According to DD-PBE0 on r²SCAN geometries, one Fe atom dissolved in the fluorosilicate dielectric (SiOF) with 7% F (net charge 0, mean of per-cell minimum-energy sites) (remark: not checked against measurements; the glass is a bond-switching model) has a solution energy relative to an isolated Fe atom of -0.36 eV.